{"compound": "NbNi3Au2", "space_group": "Cmmm", "method": "r2SCAN meta-GGA", "interband ε2 (3 eV)": 21, "interband ε2 (5 eV)": 7.0}
{"compound": "YNiRhIn", "space_group": "F-43m", "method": "r2SCAN meta-GGA", "interband ε2 (0.5 eV)": 46, "interband ε2 (0.75 eV)": 35, "interband ε2 (1 eV)": 33, "interband ε2 (1.25 eV)": 21, "interband ε2 (1.5 eV)": 14, "interband ε2 (2 eV)": 14}
{"compound": "Sr2MgAg4Sn3", "space_group": "P-4m2", "method": "r2SCAN meta-GGA", "interband ε2 (3 eV)": 9.3, "interband ε2 (5 eV)": 4.9}
{"compound": "W2TeSe3", "space_group": "Pm", "method": "r2SCAN+rVV10", "interband ε2 (0.5 eV)": 12, "interband ε2 (0.75 eV)": 13, "interband ε2 (1 eV)": 14, "interband ε2 (1.25 eV)": 11, "interband ε2 (1.5 eV)": 8.7, "interband ε2 (2 eV)": 6.6}
{"compound": "CoIr2Pd", "space_group": "R-3m", "method": "r2SCAN meta-GGA", "interband ε2 (3 eV)": 14, "interband ε2 (5 eV)": 5.5}
{"compound": "NbRh2Zn", "space_group": "Pmmn", "method": "r2SCAN meta-GGA", "interband ε2 (3 eV)": 26, "interband ε2 (5 eV)": 11}
{"compound": "Hf4Rh5In", "space_group": "P4/mmm", "method": "r2SCAN meta-GGA", "interband ε2 (0.5 eV)": 40, "interband ε2 (0.75 eV)": 26, "interband ε2 (1 eV)": 27, "interband ε2 (1.25 eV)": 19, "interband ε2 (1.5 eV)": 17, "interband ε2 (2 eV)": 11}
{"compound": "Ag2Nb3TeSe6", "space_group": "Amm2", "method": "r2SCAN meta-GGA", "interband ε2 (3 eV)": 11, "interband ε2 (5 eV)": 11}
{"compound": "ScRuIrGa", "space_group": "Pmmm", "method": "r2SCAN meta-GGA", "interband ε2 (0.5 eV)": 37, "interband ε2 (0.75 eV)": 21, "interband ε2 (1 eV)": 12, "interband ε2 (1.25 eV)": 11, "interband ε2 (1.5 eV)": 11, "interband ε2 (2 eV)": 15}
{"compound": "Zr3Rh4Zn", "space_group": "R-3m", "method": "r2SCAN meta-GGA", "interband ε2 (0.5 eV)": 51, "interband ε2 (0.75 eV)": 27, "interband ε2 (1 eV)": 18, "interband ε2 (1.25 eV)": 17, "interband ε2 (1.5 eV)": 15, "interband ε2 (2 eV)": 13}
{"compound": "TiRuAl", "space_group": "Cmcm", "method": "r2SCAN meta-GGA", "interband ε2 (3 eV)": 22, "interband ε2 (5 eV)": 12}
{"compound": "Zr2Pd3Cu", "space_group": "P4mm", "method": "r2SCAN meta-GGA", "interband ε2 (0.5 eV)": 47, "interband ε2 (0.75 eV)": 27, "interband ε2 (1 eV)": 24, "interband ε2 (1.25 eV)": 13, "interband ε2 (1.5 eV)": 9.1, "interband ε2 (2 eV)": 10}
{"compound": "TiMo2C2", "space_group": "C2/c", "method": "r2SCAN meta-GGA", "interband ε2 (0.5 eV)": 58, "interband ε2 (0.75 eV)": 50, "interband ε2 (1 eV)": 39, "interband ε2 (1.25 eV)": 37, "interband ε2 (1.5 eV)": 31, "interband ε2 (2 eV)": 23}
{"compound": "TiS5", "space_group": "Cmcm", "method": "r2SCAN+rVV10", "interband ε2 (0.5 eV)": 16, "interband ε2 (0.75 eV)": 12, "interband ε2 (1 eV)": 12, "interband ε2 (1.25 eV)": 12, "interband ε2 (1.5 eV)": 14, "interband ε2 (2 eV)": 10}
{"compound": "Sc2Zn2Al", "space_group": "P4/mbm", "method": "r2SCAN meta-GGA", "interband ε2 (3 eV)": 7.5, "interband ε2 (5 eV)": 11}
{"compound": "VRu2Pt", "space_group": "P4/mmm", "method": "r2SCAN meta-GGA", "interband ε2 (0.5 eV)": 81, "interband ε2 (0.75 eV)": 72, "interband ε2 (1 eV)": 71, "interband ε2 (1.25 eV)": 56, "interband ε2 (1.5 eV)": 57, "interband ε2 (2 eV)": 51}
{"compound": "Ba2Ga", "space_group": "I4/mmm", "method": "r2SCAN+rVV10", "interband ε2 (0.5 eV)": 31, "interband ε2 (0.75 eV)": 25, "interband ε2 (1 eV)": 22, "interband ε2 (1.25 eV)": 19, "interband ε2 (1.5 eV)": 14, "interband ε2 (2 eV)": 11}
{"compound": "Cu3AuZn2", "space_group": "C2/c", "method": "r2SCAN meta-GGA", "interband ε2 (3 eV)": 9.2, "interband ε2 (5 eV)": 4.7}
{"compound": "Ca2PdAl7", "space_group": "P-4m2", "method": "r2SCAN meta-GGA", "interband ε2 (3 eV)": 14, "interband ε2 (5 eV)": 5.0}
{"compound": "LuZrSb", "space_group": "I4/mmm", "method": "r2SCAN meta-GGA", "interband ε2 (3 eV)": 13, "interband ε2 (5 eV)": 11}
{"compound": "LiRu2Ga3", "space_group": "Cmmm", "method": "r2SCAN meta-GGA", "interband ε2 (0.5 eV)": 41, "interband ε2 (0.75 eV)": 15, "interband ε2 (1 eV)": 11, "interband ε2 (1.25 eV)": 12, "interband ε2 (1.5 eV)": 13, "interband ε2 (2 eV)": 17}
{"compound": "Pd2CuBi", "space_group": "P4/mmm", "method": "r2SCAN meta-GGA", "interband ε2 (3 eV)": 11, "interband ε2 (5 eV)": 7.4}
{"compound": "LiYPt2Ge2", "space_group": "P-3m1", "method": "r2SCAN meta-GGA", "interband ε2 (0.5 eV)": 30, "interband ε2 (0.75 eV)": 29, "interband ε2 (1 eV)": 21, "interband ε2 (1.25 eV)": 12, "interband ε2 (1.5 eV)": 14, "interband ε2 (2 eV)": 10}
{"compound": "Sr5Ge7", "space_group": "P-62m", "method": "r2SCAN meta-GGA", "interband ε2 (0.5 eV)": 21, "interband ε2 (0.75 eV)": 21, "interband ε2 (1 eV)": 14, "interband ε2 (1.25 eV)": 11, "interband ε2 (1.5 eV)": 9.9, "interband ε2 (2 eV)": 9.8}